We ran DFT (r2SCAN) on substitutional boron next to substitutional selenium (B$_{Si}$–Se$_{Si}$) in c-silicon (charge +1, C3v symmetry) and found that its average B–Si bond length (3 bonds of the defect B, 64-site supercell) is 2.068 Å and its total spin magnetic moment is 0 Bohr magnetons.